DFT results

transition-state theory on HSE06-D3(BJ)//r2SCAN+rVV10 predicts that the reaction N-H* + MoCl5 → N-MoCl4* + HCl at a full inhibitor layer of benzoic acid (bound by PhCOOH + NH2* → C7H5O2* + NH3; 4.3 per nm²), less one molecule per cell, on amorphous Si3N4 with 4.3×10¹⁴ cm⁻² NH2 and 4.3×10¹⁴ cm⁻² NH (1.16 nm² cell, gas at 10 Pa) (remark: not checked against measurements; its edge-sharing tetrahedra may be unusually reactive; its electronic state is in doubt; one patch of a glass that a learned potential made; the slab has a lower form; with estimated vibrations) has a log10(net TOF / s⁻¹) at 250 °C, without competing reactions of -14.2, a log10(net TOF / s⁻¹) at 400 °C, without competing reactions of -11.5 and a log10(net TOF / s⁻¹) at 550 °C, without competing reactions of -9.8.